Compound & Case & Theory & Remark & Result \\
\hline
gas-phase dissociative ionization e⁻ + GaBr3(PMe3) → GaBr3⁺ + PMe3 + 2 e⁻ & - & ωB97M-V//ωB97X-D3(BJ) & not checked against measurements & thermochemical onset at 0 K 11.88 eV \\
a free-standing (100) film of 6 cation layers cut from polar orthorhombic (Pca21) Hf0.5Zr0.5O2 & polar axis c, Hf and Zr in alternate planes, bare & r²SCAN+rVV10 & not checked against measurements & effective coordination number in cation layer 1, counted from the positively polarized surface 4.8; effective coordination number in cation layer 2, counted from the positively polarized surface 6.1; effective coordination number in cation layer 3, counted from the positively polarized surface 6.5; effective coordination number in cation layer 4, counted from the positively polarized surface 6.5; effective coordination number in cation layer 5, counted from the positively polarized surface 6.1; effective coordination number in cation layer 6, counted from the positively polarized surface 4.8 \\
non-crystalline Al$_{2}$O$_{3}$ with 7.2 surface OH groups per square nanometer & reaction MoCp2H2 → MoH(C5H5)2* + H* (MoCp2H2 = bis(cyclopentadienyl)dihydridomolybdenum), surface cell area 1.11 nm² & r²SCAN+rVV10 & not checked against measurements; one patch of a glass that a learned potential made; the slab has a lower form & final-state energy with products adsorbed, relative to reactants at infinite separation 0.74 eV \\
the gas-phase reaction MoFCl5 → MoCl5 + F & - & a collision-limit estimate on ωB97M-V//PBE0-D3(BJ) & not checked against measurements & maximum possible log10 k∞ at 200 °C, k∞ in s⁻¹ -9.4; maximum possible log10 k∞ at 300 °C, k∞ in s⁻¹ -4.8; maximum possible log10 k∞ at 400 °C, k∞ in s⁻¹ -1.5 \\